DFT results

| compound | space group | theory | finite-temperature volume V at 300 K (DFT-PBEsol, vibrations included) [Å³ per atom] |
|---|---|---|---|
| double perovskite La2NiTiO6 | - | PBEsol, at 300 K with vibrations | 11.95 |
| La4Bi3 | I-43d | PBEsol, at 300 K with vibrations | 33.27 |
| C15 CaNi2 | Fd-3m | PBEsol, at 300 K with vibrations | 14.91 |